First-principles data

RbIO4 [I41/a] | r2SCAN meta-GGA | first moment of the normalized rubidium partial phonon density of states: 82 cm⁻¹ | first moment of the normalized iodine partial phonon density of states: 227 cm⁻¹ | first moment of the normalized oxygen partial phonon density of states: 397 cm⁻¹
triclinic NbSe2Cl2 [P-1, #2], T = 300 K | r²SCAN+rVV10 | third-order anharmonic force in classically sampled thermal configurations as a percent of the harmonic force: 16 | four-phonon scattering as a percentage of all scattering of heat-carrying phonons: 5 | percentage of κ_lat carried by phonon coherences: 2